Crystal & Space group & Case & experiment & Theory & Remark & Net magnetic moment [μB/atom] \\
\hline
NbMn$_{2}$S$_{6}$ & C2/m, monoclinic & - & - & rVV10 & - & 0.58 \\
Mn$_{5}$Fe(010) & Cmmm, orthorhombic & thickness t = 10.6 Å & - & GGA-PBEsol & doubtful: the cells may be in different spin or electronic states, so their differences needn't come from the stated change & 0.47 \\
TiV2Se6 & C2/m & - & - & HISS & doubtful: the cells may be in different spin or electronic states, so their differences needn't come from the stated change & 0.29 \\
MnCoFe$_{2}$Pt$_{4}$Pd$_{2}$Ni$_{2}$ & Pm, monoclinic & - & - & GGA-PBEsol & - & 1.16 \\
IrCo$_{4}$Pt & P-3m1, trigonal & - & - & HSE & - & 1.47 \\
CuFeSb & - & thin film exposing the (11-20) face, ~8 Å thick, outermost Cu replaced by Au & - & HSE & - & 1.01 \\
BaVO$_{3}$ & R-3m, rhombohedral & - & - & SCAN+rVV10 & - & 0.20 \\
Ti$_{5}$VIr$_{6}$(001) & Immm, orthorhombic & thickness t = 12.1 Å & - & GGA-PBEsol & - & 0.06 \\
CoNi(11-20) & P-6m2, hexagonal & thickness t = 6.1 Å & - & LDA & - & 1.22 \\
KCrSeTe(11-20) & R3m, rhombohedral & thickness t = 7.9 Å & - & r²SCAN & - & 0.75 \\
Ru$_{5}$Co$_{2}$ & R-3m, rhombohedral & - & - & GGA-PBEsol & - & 0.45 \\
Co & P6/mmm, hexagonal & - & Co (P63/mmc): saturation moment per atom = 1.8 μB (saturation magnetization) & optPBE-vdW & - & 1.62 \\
MnCoGa(110) & I4mm, tetragonal & thickness t = 6.3 Å & - & HSE & - & 1.77 \\
O3-NaCoO$_{2}$(11-20) & - & thickness t = 5.8 Å & - & GGA-PBEsol & - & 0.25 \\
Ag$_{2}$Cu$_{3}$F$_{8}$(110) & C2/m, monoclinic & thickness t = 10.2 Å & - & PBEsol+U & - & 0.23 \\
FeHgO(100) & C2/m, monoclinic & thickness t = 4.3 Å & - & LDA+U & - & 1.32 \\
Fe4Pd4Ni & I4/mmm & - & - & HSE & doubtful: the cells may be in different spin or electronic states, so their differences needn't come from the stated change & 1.64 \\
Rh$_{2}$NiGe(110) & Fm-3m, cubic & thickness t = 8.3 Å & - & vdW-DF-C09 & - & 0.30 \\
VRu$_{2}$Si & P4$_{2}$/mmc, tetragonal & - & - & r²SCAN & - & 0.23 \\
V$_{2}$Ti$_{2}$O$_{7}$(010) & P-1, triclinic & thickness t = 10.0 Å & - & r²SCAN & - & 0.36 \\
CoPt$_{5}$Ni$_{6}$(001) & Immm, orthorhombic & thickness t = 11.2 Å & - & r²SCAN & - & 0.76 \\
Pt$_{2}$NiAg(11-20) & R-3m, rhombohedral & thickness t = 5.5 Å & - & GGA-PBEsol & - & 0.35 \\
FeIr$_{2}$Pd(11-20) & R3m, rhombohedral & thickness t = 4.0 Å & - & HSE & - & 1.00 \\
monoclinic CsRbGd₂Se₄ & P2/m & - & - & GGA-PBEsol & - & 1.75 \\
Sr$_{2}$MgRhO$_{6}$(100) & I4/m, tetragonal & thickness t = 11.0 Å & - & HSE & not the ground state & 0.30 \\
MnCu3Al6 & P3m1 & (11-20) surface, 6.1 Å film & - & HSE12s & - & 0.40 \\
Fe$_{7}$Si(100) & I4/mmm, tetragonal & thickness t = 3.9 Å & - & PBEsol+SOC & - & 2.07 \\
CrAl12 & - & (001) film, about 8 Å thick, with Zn for the outermost Al & - & HSE & - & 0.23 \\
Ta$_{3}$Fe$_{8}$Sn & R3m, rhombohedral & - & - & MS-PBEl & - & 1.06 \\
MnFeAs & P-62m & (10-10) surface, 5.4 Å film & - & r²SCAN+rVV10 & - & 2.05 \\
La$_{2}$NiTiO$_{6}$(11-20) & R-3, rhombohedral & thickness t = 5.6 Å & - & HISS & not the ground state & 0.20 \\
TiCo5 & Cmmm & - & - & LDA & - & 0.86 \\